Compound & Space group & Theory & Elastic constant (C44) [GPa] & Elastic constant (C55) [GPa] & Elastic constant (C66) [GPa] & Elastic constant (C15) [GPa] & Elastic constant (C25) [GPa] & Elastic constant (C35) [GPa] \\
\hline
Y$_2$Pt$_6$Al & C2/m, #12 & r2SCAN & 28.9 & 46.3 & 87.7 & 8.1 & -3.2 & 12.7 \\